[r²SCAN] AlCaCl4F2In (C2): mean nearest-neighbour (NN) separation for fluorine = 1.761 angstrom, mean nearest-neighbour (NN) separation for chlorine = 2.372 angstrom
[r²SCAN] SrZn2Cl5F (Cm): mean nearest-neighbour (NN) separation for fluorine = 1.994 angstrom, mean nearest-neighbour (NN) separation for chlorine = 2.218 angstrom